With r²SCAN, we obtain for the (211) aluminate sodalite Al6Sr4O12S surface a surface formation energy of 1.4 J/m^2.
Calculations on the (11-21) surface of LaRh3Ga2 (space group P6/mmm) with r²SCAN yield a surface formation energy of 1.6 J/m^2.
With r²SCAN+rVV10, we obtain for the (123) surface of Cu2MgSnSe4 (space group I-4) (remark: may be polar) a surface formation energy of 0.6 J/m^2.
With r²SCAN, we obtain for the (100) Zn3Dy5 surface (space group #140) a surface formation energy of 1.2 J/m^2.